Simulation summary

compound  symmetry  method  direct absorption onset at α = 1 μm⁻¹ [eV]  calculated offset of the absorption onset above the band gap [eV]  direct absorption onset at α = 10 μm⁻¹ [eV]  α at 589 nm (direct transitions only) [per μm]  photovoltaic efficiency limit of a 0.5 μm film from direct optical transitions [%]
tetragonal Ca$_2$Cs$_3$At$_2$Br$_5$  I4/mmm, no. 139  r²SCAN+rVV10 shifted to the HSE06 gap  4.70  0.04  5.27  0.00  0.0
C18H18ClN3O4  P1  r²SCAN+rVV10 shifted to the HSE06 gap  4.06  0.04  4.07  0.00  0.0
MgWO4  C2/c  r²SCAN shifted to the HSE06 gap  5.27  0.12  5.36  0.00  0.0
monoclinic GaFeCsF$_6$  C2, no. 5  r²SCAN+U shifted to the HSE06 gap  7.17  3.56  8.14  0.00  0.0
tetragonal NiMg$_7$O$_8$  P4/mmm, no. 123  r²SCAN+U shifted to the HSE06 gap  5.53  0.20  5.59  0.00  0.0
monoclinic PdZnLa$_2$O$_6$  P2$_1$/c, no. 14  r²SCAN shifted to the HSE06 gap  3.27  0.33  3.54  0.00  2.7
monoclinic C$_2$H$_6$CdCl$_2$N$_{10}$  P2$_1$/c, no. 14  r²SCAN+rVV10 shifted to the HSE06 gap  5.44  0.08  5.46  0.00  0.0
Mg(BF4)2  C2/m  r²SCAN+rVV10 shifted to the HSE06 gap  11.03  0.21  12.15  0.00  0.0
triclinic C$_{11}$H$_{10}$Cu$_2$I$_2$N$_2$S  P-1, no. 2  r²SCAN+rVV10 shifted to the HSE06 gap  2.85  0.07  3.06  0.00  6.4
triclinic C$_{22}$H$_{24}$S$_2$  P-1, no. 2  r²SCAN+rVV10 shifted to the HSE06 gap  3.36  0.00  3.37  0.00  1.8
orthorhombic Sr$_2$OBr$_2$  Ibam, no. 72  r²SCAN+rVV10 shifted to the HSE06 gap  4.99  0.21  6.19  0.00  0.0
monoclinic Al$_2$Te$_4$O$_{11}$  P2$_1$/c, no. 14  r²SCAN shifted to the HSE06 gap  4.09  0.08  4.20  0.00  0.0
monoclinic GeBr$_2$  P2$_1$/c, no. 14  r²SCAN+rVV10 shifted to the HSE06 gap  3.67  0.21  3.99  0.00  0.7
monoclinic ZnCu$_2$F$_8$  P2$_1$/c, no. 14  r²SCAN shifted to the HSE06 gap  3.27  0.17  3.69  0.00  2.4
hexagonal CdLiKH$_4$  P6$_3$, no. 173  r²SCAN shifted to the HSE06 gap  5.21  0.09  5.53  0.00  0.0
CsInVCl6  P312  r²SCAN+U+rVV10 shifted to the HSE06 gap  3.13  0.18  3.27  0.00  2.4
CsCaTaS4  P21/m  r²SCAN+rVV10 shifted to the HSE06 gap  3.71  0.28  3.85  0.00  0.6
KCdZnCl5  C2/c  r²SCAN+rVV10 shifted to the HSE06 gap  5.15  0.24  5.68  0.00  0.0
orthorhombic MoSnRbF$_6$  Imma, no. 74  r²SCAN+U shifted to the HSE06 gap  3.83  0.69  4.42  0.00  0.7
orthorhombic FeRb$_3$Br$_5$  Ibam, no. 72  r²SCAN+U+rVV10 shifted to the HSE06 gap  3.81  0.23  5.13  0.00  0.2
monoclinic CrCsP$_2$SeS$_6$  C2, no. 5  r²SCAN+rVV10 shifted to the HSE06 gap  3.16  0.10  3.68  0.00  2.9
CsScSn2F8  No. 2  r²SCAN shifted to the HSE06 gap  4.35  0.28  4.40  0.00  0.0
triclinic C$_{14}$H$_{16}$N$_2$OPd  P-1, no. 2  r²SCAN+rVV10 shifted to the HSE06 gap  2.94  0.02  2.99  0.00  4.5
orthorhombic La$_2$SeS$_2$  Immm, no. 71  r²SCAN+rVV10 shifted to the HSE06 gap  3.29  0.31  3.53  0.00  2.1
triclinic CHO  P-1, no. 2  r²SCAN+rVV10 shifted to the HSE06 gap  4.46  0.09  4.51  0.00  0.0
triclinic MnLiAs$_2$O$_7$  P1, no. 1  r²SCAN+U shifted to the HSE06 gap  3.04  0.21  4.49  0.00  3.3
rhombohedral HfY$_3$Na$_3$S$_8$  R-3m, no. 166  r²SCAN shifted to the HSE06 gap  3.30  0.39  3.85  0.00  2.4
triclinic C$_{10}$H$_6$F$_3$LiN$_6$  P-1, no. 2  r²SCAN+rVV10 shifted to the HSE06 gap  4.73  0.17  4.76  0.00  0.0
triclinic C$_{16}$H$_{10}$BrNO$_2$  P-1, no. 2  r²SCAN+rVV10 shifted to the HSE06 gap  3.54  0.27  4.17  0.00  0.7
CaFeO2Br  C2/m  r²SCAN+U shifted to the HSE06 gap  3.74  0.04  3.92  0.00  0.4
monoclinic Nb$_3$Sr$_2$LiO$_{10}$  C2, no. 5  r²SCAN shifted to the HSE06 gap  3.99  1.03  4.51  0.00  0.0
CsRbK2Sb2O5  Cm, No. 8  r²SCAN shifted to the HSE06 gap  4.07  0.07  4.20  0.00  0.0